Simulation summary

tetragonal BaAg2BSe4 (I-42m), neutral silver vacancy (V_{Ag}), 32-atom supercell, referenced to the pure elements by r²SCAN → defect formation energy 0.82 eV
orthorhombic VPd5(100) surface (Cmmm), film thickness 5.8 Å by r²SCAN → ⟨d_NN⟩ 2.647 Å, distance between the top and bottom atomic planes of the slab 4.029 Å, shortest nearest-neighbor distance 2.607 Å
orthorhombic Ag2Cu7Al3 (Imm2) by HISS → calculated VBM–CBM gap 0.00 eV
Fe4Co3 (R-3m), (0001) surface, 5.7 Å film by v2-sregTM → net magnetization 2.41 μB/atom